Simulation summary

compound & space group & system & functional & refractive-index anisotropy at 2000 nm \\
\hline
CsHgScSe3 & Cmcm & gap: own, wavelength: 2000, thickness: 500 & r2SCAN+rVV10 & 0.396 \\